{"formula": "BaMnIrO₆ (barium manganese iridium oxide)", "sg": "P312, no. 149", "xc": "r2SCAN", "formation enthalpy [eV atom⁻¹]": -1.79}
{"formula": "sodium gallate", "sg": "I-42d, no. 122", "observed": "NaGaO2 (β-NaFeO2 type, Pna21): density 3.91 g/cm³", "xc": "HSE06", "computed minimum direct band gap [eV]": 4.53, "density [g/cc]": 3.97, "signed distance to the hull of all other phases (positive above) [meV atom⁻¹]": 10}
{"formula": "ordered Sn₀.₇₅Ge₁.₂₅O₃", "sg": "R3, no. 146", "xc": "r2SCAN", "mean atomic volume [Å³/atom]": 15.0}
{"formula": "ZrAlGe", "sg": "Cmcm", "xc": "r2SCAN", "mean atomic volume [Å³/atom]": 18.3}
{"formula": "Ta-V-Sn compound Ta₂VSn", "sg": "P4₂/mmc, no. 131", "xc": "r2SCAN", "net spin moment [μB per atom]": 0.00}
{"formula": "orthorhombic barium vanadium sulfide", "sg": "Cmc2₁, no. 36", "xc": "PBE", "net spin moment [μB per atom]": 0.13}
{"formula": "phosphorus pentachloride", "sg": "P4/n, no. 85", "xc": "r2SCAN+D4", "net spin moment [μB per atom]": 0.00}
{"formula": "BiAl₄Se₅ (bismuth aluminum selenide)", "sg": "Amm2, no. 38", "xc": "r2SCAN+rVV10", "remark": "the crystal is unstable", "decomposition energy for Se(s) loss [eV per Se atom]": 1.62}
{"formula": "SrCaHf₂O₆ (strontium calcium hafnium oxide)", "sg": "Imm2, no. 44", "xc": "r2SCAN0", "formation enthalpy [eV atom⁻¹]": -3.67}
{"formula": "KNaFe₂Se₄ (potassium sodium iron selenide)", "sg": "I-4, no. 82", "xc": "r2SCAN+rVV10", "mean atomic volume [Å³/atom]": 26.8}
{"formula": "Cr₂TeO₆", "sg": "P2₁2₁2, no. 18", "xc": "r2SCAN+U", "net spin moment [μB per atom]": 0.00}
{"formula": "Bi₂C₄₀(CO₃)₃", "sg": "R3, no. 146", "xc": "r2SCAN+rVV10", "density [g/cc]": 3.44, "electronic DOS g(EF) [per eV per atom]": 0.01}